Ag1 Ba1 Sb1 Se3 (P21/m) by r2SCAN => energy of formation -0.9 eV per atom
Te1 Y5 (P4/mmm) by rev-vdW-DF2 (remark: doubtful: it includes the strain energy of another functional's geometry) => energy of formation -0.4 eV per atom